First-principles data

Calculations on a neutral missing yttrium atom in Os3FeY2Si4 [#115] with r2SCAN yield a change in net magnetic moment per vacancy of 0.74 μB.